When a Ba substitutional on Hf adjacent to a W substitutional on Hf in monoclinic hafnium dioxide (#14) (charge -2, spin 1, about C1 symmetry, nucleus: O with 2 Hf at 2.05 to 2.07 Å and 1 W at 2.08 Å, 2.08 Å from the atom with the most spin) is calculated with PBEsol on HSE06 geometries, the ¹⁷O isotropic hyperfine coupling constant is 3.01 MHz, the A<sub>dip</sub>(¹⁷O) (A∥ = A<sub>iso</sub> + 2A_dip) is 2.08 MHz, the ¹⁷O quadrupolar coupling constant C<sub>Q</sub> is -3.01 MHz and the net unpaired spin inside the atomic Voronoi polyhedron is 0.077 electrons.